## amorphous In-Ga-Zn oxide (In:Ga:Zn = 2:1:2), H on metal at an O vacancy holding one H (charge +1)
HSE06 on r2SCAN geometries results
remark: such values missed their lab check, which had only other elements; a learned potential made the glass; some sites include a lasting rearrangement of the glass
size of the quadrupole coupling C_Q of ²H, mean over the 3 sites where it's bonded to 2 Zn: 0.055 MHz